With optB86b-vdW, we obtain for monoclinic NiGeF₄ [No. 15] (3 GPa) a highest spin moment of any atom of 1.658 Bohr magnetons.
Calculations on rhombohedral TaWCo₃Cu [No. 160] with HSE yield a heat of formation of 0.04 eV per atom.